* tetragonal Zn2SeS(1 1 2) surface (P-4m2): DFT-r2SCAN adsorption energy of intact H2 (r²SCAN) -0.06 eV
* hexagonal SrLaGa4(0001) surface (P6/mmm): learned potential, on a structure that it relaxed and DFT didn't machine-learning force field (MLFF) adsorption energy ΔE_ads of N at a geometry relaxed only with the MLFF -0.69 eV
* orthorhombic BaIn(1 3 0) surface (Cmcm): DFT-r2SCAN (remark: perhaps lowered by a distortion) specific surface energy 0.5 J/m²
* γ-CsPbI3 (Pnma): G₀W₀@r2SCAN calculated G₀W₀ gap 4.06 eV
* triclinic Li7W5O16 (P1): r2SCAN+U+rVV10 cell volume per atom 10 Å^3/atom
* orthorhombic CdBeTe2 (Pna21): r2SCAN+rVV10 cell volume per atom 28 Å^3/atom
* Ga4Bi3As (I-42m): r2SCAN+rVV10 (remark: with spin-orbit coupling) decomposition energy ΔE_d (compound minus competing phases) 51 meV per atom
* orthorhombic V5GaC2(0 1 1) surface (Immm): DFT-r2SCAN vacuum work function 3.9 eV
* trigonal cesium hexafluorohafnate (P-3m1): the study of doping limits (r2SCAN, against HSE06's band edges) n-type pinning energy below the CBM 0.96 eV, p-type pinning energy relative to the VBM 1.09 eV
* triclinic copper metavanadate (P-1): DFT-r2SCAN theoretical density 3.93 g/cc, decomposition energy ΔE_d (compound minus competing phases) -6 meV per atom, E_coh 5.49 eV/atom
* orthorhombic ScTi2N (Cmmm): DFT-PBEsol theoretical density 4.37 g/cc, decomposition energy ΔE_d (compound minus competing phases) 78 meV per atom, density of states at the Fermi level 0.90 per eV per atom
* Ti3Nb2B6 (Cmmm): DFT-r2SCAN formation enthalpy -0.9 eV/atom